When BaRuIn2Ga (space group P4/mmm, #123) is calculated with r2SCAN, the number of 5p electrons per barium atom in filled states is 5.9, the Ba 5p-band center vs. EF (occupied states) is -14.29 eV, the number of 4d electrons per ruthenium atom in filled states is 7.5, the Ru 4d-band center vs. EF (occupied states) is -2.57 eV, the number of 5s electrons per indium atom in filled states is 1.3 and the In 5s-band center vs. EF (occupied states) is -5.69 eV. We ran r2SCAN on V2RhPtH (space group P4/mmm, #123) and found that its heat of formation is -0.47 eV atom⁻¹. We ran r²SCAN+rVV10 shifted to the HSE06 gap on MgIn2Br3Cl (space group Immm, #71) and found that its n(0) is 2.13, its ε∞ is 4.55, its refractive index at 589 nm is 2.24, its long-wavelength refractive-index anisotropy is 0.041, its birefringence Δn at 589 nm is 0.039 and its Vd is 13. When SrRhBN (space group P4/nmm, #129) is calculated with r2SCAN, the G-modulus is 60.9 GPa, the modulus of elasticity in tension is 158 GPa, the transverse contraction ratio is 0.30, the density is 6.28 g/cc, the bulk modulus under hydrostatic loading is 129 GPa and the universal anisotropy is 0.99.